Calculations on the band of the bend of OH bonded to two Zn (the lower in wavenumber of 2 such; one mode per cell) at the reacting site before the step O-H* + O-SiH3* → (O)2SiH2* + H2 (earlier: SiH3(NiPr2) binds at O-H and loses NiPr2 as HNiPr2) on InGaZnO$_{4}$ (amorphous, surface OH: 6.9 nm⁻²) (1.2 nm² surface cell) with GGA-PBEsol (remark: such values missed their lab check in r2SCAN+rVV10; one small patch, and a learned potential made the glass; less sure, as it couples to atoms that were held) yield a harmonic wavenumber of 733 cm-1.

Calculations on the band of the rock of CH3 bonded to N (the higher in wavenumber of 2 such; 3 modes per cell) at the reacting site after the step N-H* + Hf(NMe2)4 → N-Hf(NMe2)3* + HNMe2 on β-Si$_{3}$N$_{4}$(0001) functionalized with NH$_{2}$ at 6.0/nm² and NH at 6.0/nm² (1.5 nm² surface cell) with rev-vdW-DF2 (remark: such values missed their lab check in r2SCAN+rVV10; the product may have lower forms) yield a harmonic wavenumber (intensity-weighted mean) of 1221 cm-1.

With GGA-PBEsol, we obtain for the band of the bend of OH bonded to Al (mixed with the motion of the slab's own bonds; the lower in wavenumber of 2 such; one mode per cell) at the reacting site before the step Al-O-H* + HfCl4 → Al-O-HfCl3* + HCl (earlier: AlMe3 monomer binds at O-H and loses Me as CH4, then H2O replaces the grafted group's Me with OH, releasing CH4 (twice)) on α-cristobalite SiO2(101) with 4.9 single silanols per nm² (1.6 nm² cell) (remark: such values missed their lab check in r2SCAN+rVV10; less sure, as it couples to atoms that were held) a harmonic wavenumber of 690 cm-1.

Calculations on the band of the antisymmetric Ti-N stretch of N bonded to two C and Ti (mixed with the rock of CH3 bonded to N; one mode per cell) at the reacting site after the step Ti(NMe2)4 → Ti(NMe2)3* + NMe2* on Ru(0001) + 1/4 ML O (hcp hollows, 2×2) (1.0 nm² surface cell) with rev-vdW-DF2 (remark: such values missed their lab check in r2SCAN+rVV10; the product may have lower forms) yield a harmonic wavenumber of 550 cm-1.

With r²SCAN+rVV10, we obtain for the band of the rock of CH2 bonded to two Ir (mixed with the in-plane vibration of H bonded to three Ir; one mode per cell) at the reacting site after the step Me* → CH2* + H* (earlier: Me is adsorbed alone) on clean Ir(111) (1.0 nm² surface cell) (remark: such values missed their lab check in r2SCAN+rVV10; other bonds also changed, which the equation doesn't show; the product may have lower forms) a harmonic wavenumber of 724 cm-1 and a harmonic wavenumber with D in place of H of 540 cm-1.

With rev-vdW-DF2, we obtain for the band of the symmetric B-Cl stretch of Cl bonded to B (mixed with the Si-B stretch of B bonded to two Cl and Si; the higher in wavenumber of 2 such; one mode per cell) at the reacting site after the step BCl3(g) → BCl2* + Cl* (at two bonded surface atoms (bare Si and bare Si)) on Si(110) slab with H atoms on the remaining surface sites (1.3 nm² surface cell) (remark: the product may have lower forms) a harmonic wavenumber of 817 cm-1.

With rev-vdW-DF2, we obtain for the band of the bend of OH bonded to three Hf (mixed with the antisymmetric Mo-O stretch of O bonded to Hf and Mo; motion of the slab's own bonds; the lower in wavenumber of 2 such; one mode per cell) at the reacting site after the step O-H* + O-MoO2Cl* → (O)2MoO2* + HCl (earlier: MoO2Cl2 binds at O-H and loses Cl as HCl) on OH-covered monoclinic HfO$_{2}$($\bar{1}$11) (2.3 terminal OH nm⁻², 2.3 bridging OH nm⁻²) (1.3 nm² surface cell) (remark: such values missed their lab check in r2SCAN+rVV10; other bonds also changed, which the equation doesn't show; the product may have lower forms; less sure, as it couples to atoms that were held) a harmonic wavenumber of 629 cm-1.